Simulation summary

We ran DD-PBE0 on HSE06 geometries on F on O's site next to Lu on Hf's site in monoclinic HfO2 (P21/c) (charge +1, spin 1/2, on the O site with 3 Hf at a mean 2.08 Å, about C1 symmetry, nucleus: O with 2 Hf at 2.13 to 2.15 Å and 1 Lu at 2.38 Å, with the most spin) and found that its ¹⁷O isotropic hyperfine coupling constant is -43.2 MHz, its anisotropic part b of the ¹⁷O hyperfine interaction (A∥ = a_iso + 2b) is -110 MHz, its eQV_zz/h at the ¹⁷O nucleus is -13.1 MHz and its integrated spin magnetization in the atom's Voronoi volume is 0.730 electrons.